[transition-state theory on RPBE with r²SCAN+rVV10's prefactor] Co monomer on Al(111) with a quarter of the first-layer atoms replaced by Ag (remark: not checked against measurements; the adatom is metastable, as it's lower once it enters or rearranges the surface; functionals disagree on its spin; the added element's arrangement is assumed; the prefactor is assumed, and may be tenfold off): rate per path of the adatom exchange mechanism with a surface-layer atom at 25 °C = 520000 s⁻¹, rate per path of the adatom exchange mechanism with a surface-layer atom at 100 °C = 1.2e+07 s⁻¹, rate per path of the adatom exchange mechanism with a surface-layer atom at 250 °C = 4.4e+08 s⁻¹, rate per path of the adatom exchange mechanism with a surface-layer atom at 400 °C = 3.3e+09 s⁻¹